Calculated properties

Task: estimate the r2SCAN result for Cu1 O8 W2 Y1 (P2/c, No. 13).
Answer: computed band gap 1.13 eV

Q: What does r2SCAN give for rhombohedral CaC6?
A: The avg. on-site spring constant k of Ca is 78 N/m and the avg. on-site spring constant k of C is 636 N/m.

Q: What does r2SCAN give for O3 Pr1 Rh1 (Pnma, No. 62) (at a temperature of 600 K)?
A: The median mean free path of heat carriers is 12 nm, the median group speed of heat-conducting phonon modes is 2.8 km s⁻¹ and the median τ of heat-carrying phonons is 3.7 ps.

Task: estimate the r²SCAN+rVV10 and r²SCAN result for Mo1 O8 P2 (P2_12_12, No. 18) (remark: signs depend on the cell's orientation).
Answer: piezoelectric constant e14 0.00 C m⁻², piezoelectric constant e25 0.05 C m⁻² and piezoelectric constant e36 0.01 C m⁻²

Q: What does r2SCAN give for strontium pyroniobate (C2/m, No. 12)?
A: The frequency of the highest polar LO mode is 898 1/cm.

Q: What does r2SCAN give for B3 Ca4 Ho1 O10 (Cm, No. 8) (at a temperature of 300 K)?
A: The phonon frequency at which cumulative κ_lat reaches 50% of the total is 71 1/cm and the phonon frequency at which cumulative κ_lat reaches 90% of the total is 278 1/cm.

Task: estimate the r2SCAN result for rhombohedral nickel carbide.
Answer: bulk resistivity at room temperature 28.0 μΩ·cm

Task: estimate the HSE06 + SOC result for CB electrons in anti-Ruddlesden-Popper Ba4Sb2O (I4/mmm, No. 139).
Answer: peak τ-scaled power factor σS²/τ at 900 K under the constraint abs(S) ≥ 100 μV K⁻¹ 11 ×10¹⁰ W/(m K² s)